{"compound": "reaction HCl* + O* → OH* + Cl* on Ru(0001)", "method": "harmonic transition-state theory on rev-vdW-DF2", "remark": "this method missed its lab check on barriers; a lower minimum lies just before the saddle", "log10 of the site-normalized forward rate constant in s⁻¹ at unit coverages, 200 °C": 13.0, "log10 of the site-normalized forward rate constant in s⁻¹ at unit coverages, 300 °C": 12.7, "log10 of the site-normalized forward rate constant in s⁻¹ at unit coverages, 400 °C": 12.5}
{"compound": "reaction MoO(EtCp)* → Mo(EtCp)* + O* on Mo(110)", "method": "harmonic transition-state theory on RPBE//rev-vdW-DF2", "200 °C forward rate constant, log10(k/s⁻¹)": 8.5, "300 °C forward rate constant, log10(k/s⁻¹)": 9.4, "400 °C forward rate constant, log10(k/s⁻¹)": 10.0, "log10 of the reverse reaction rate per site in s⁻¹ at unit coverages and 300 °C": 11.4}